ZnSiN₂ (Pca2₁), (100) face | r2SCAN meta-GGA | surface formation energy 2.42 J/m²
MgZn2Te3 (I-4m2) | an optimally tuned hybrid (PBE-based, with a spin-orbit correction) | calculated energy difference ΔE_g between the smallest direct and fundamental band gaps using the optimally tuned (OT) hybrid 0.00 eV
Mn6Si2B (P-62m) | r2SCAN meta-GGA | magnetization M 1.97 μB per atom
Sc₄GeTe₄ (P2₁/m) | r2SCAN+rVV10 | mass density 5.22 g/cm3 | formation energy ΔE_cp relative to the most competing phases 52 meV atom⁻¹ | cohesive energy per atom 4.73 eV per atom | density of states at the Fermi level 0.09 per eV per atom